Simulation summary

five-coordinate site of α-AlF₃(011̄2), reaction Al(dmae)* + F* + Hdmae(g) → Al(dmae)2* + HF(g) (dmae = 2-dimethylaminoethoxide) at a top Al atom (originally bonded to 5 F), 1.92 nm² cell by HSE06-D3(BJ)//r2SCAN+rVV10 (remark: not checked against measurements; a state may be metastable) => ligand uptake energy (negative = exothermic) -0.30 eV
amorphous HfF4, reaction Hf(OCH3)3* + F* + CH3OH(g) → Hf(OCH3)4* + HF(g) at a top Hf atom (originally bonded to 6 F), 1.39 nm² cell by rev-vdW-DF2//r2SCAN+rVV10 (remark: not checked against measurements; a state may be metastable; one site of one small amorphous model) => ligand uptake energy (negative = exothermic) 0.51 eV
(011̄2) CrF₃ at the fivefold site, reaction Cr* + F* + Al(CH3)3(g) → Cr(CH3)* + AlF(CH3)2(g) at a top Cr atom (originally bonded to 5 F), 1.27 nm² cell by rev-vdW-DF2//r2SCAN+rVV10 (remark: not checked against measurements; its electronic state is in doubt) => ligand uptake energy (negative = exothermic) -0.27 eV
(1̄11) surface of β-ZrF₄, reaction ZrH2* + F* + H2(g) → ZrH3* + HF(g) at a top Zr atom (originally bonded to 6 F), 1.80 nm² cell by RPBE//r2SCAN+rVV10 (remark: not checked against measurements) => ligand uptake energy (negative = exothermic) 1.73 eV
AlN(0001) with three F for every four top Al atoms, reaction Al(OCH3)* + F* + CH3OH(g) → Al(OCH3)2* + HF(g) at a top Al atom (originally bonded to 3 N and 3 F), 1.33 nm² cell by rev-vdW-DF2//r2SCAN+rVV10 (remark: not checked against measurements; a state may be metastable; the polar slab has an unscreened field) => ligand uptake energy (negative = exothermic) -0.08 eV
CuCl(110) slab, reaction Cu* + Cl* + Hacnac(g) → Cu(acnac)* + HCl(g) (acnac = 4-iminopent-2-en-2-olate) at a top Cu atom (originally bonded to 3 Cl), 1.60 nm² cell by RPBE//r2SCAN+rVV10 (remark: not checked against measurements; the whole slab distorted, so it may not be the real surface) => ligand uptake energy (negative = exothermic) 1.27 eV
HfOF₂ (amorphous), reaction Hf* + NH3(g) → Hf(NH3)* at a top Hf atom (originally bonded to 6 F), 1.39 nm² cell by RPBE//r2SCAN+rVV10 (remark: not checked against measurements; a state may be metastable; one site of one small amorphous model) => ligand uptake energy (negative = exothermic) -0.82 eV
ScF3(100) at its sixfold site, reaction Sc(HCOO)* + F* + HCOOH(g) → Sc(HCOO)2* + HF(g) at a top Sc atom (originally bonded to 6 F), 1.62 nm² cell by r2SCAN+rVV10 (remark: not checked against measurements) => ligand uptake energy (negative = exothermic) -0.17 eV
rutile SnO₂(110) fluorinated to a coverage of 9.3 F atoms/nm², reaction Sn(C2H5)3* + F* + C2H6(g) → Sn(C2H5)4* + HF(g) at a top Sn atom (originally bonded to 5 O and 1 F), 1.29 nm² cell by rev-vdW-DF2//r2SCAN+rVV10 (remark: not checked against measurements; a state may be metastable; sensitive to the slab's thickness) => ligand uptake energy (negative = exothermic) 2.26 eV
ZrF₄ (amorphous), reaction Zr(NMe2)* + F* + HNMe2(g) → Zr(NMe2)2* + HF(g) at a top Zr atom (originally bonded to 6 F), 1.39 nm² cell by RPBE//r2SCAN+rVV10 (remark: not checked against measurements; a state may be metastable; one site of one small amorphous model) => ligand uptake energy (negative = exothermic) 1.96 eV
fluorine-terminated m-ZrO₂(1̄11) with a F surface density of 18.0 nm⁻², reaction Zr(OCH3)* + F* + CH3OH(g) → Zr(OCH3)2* + HF(g) at a top Zr atom (originally bonded to 6 F; already out on the surface, 6.4 Å from its lattice site), in a rebuilt form of the surface, 1.33 nm² cell by ωB97M-V//r2SCAN+rVV10 (remark: not checked against measurements; includes a rearrangement of the surface; the surface has many rebuilt forms, and lower ones may exist; the surface is metastable, as it has a lower form) => ligand uptake energy (negative = exothermic) -0.09 eV
(011̄2) GaF₃ at the fivefold site, reaction GaBr2* + F* + HBr(g) → GaBr3* + HF(g) at a top Ga atom (originally bonded to 5 F), 2.01 nm² cell by ωB97M-V//r2SCAN+rVV10 (remark: not checked against measurements; a state may be metastable) => ligand uptake energy (negative = exothermic) 0.78 eV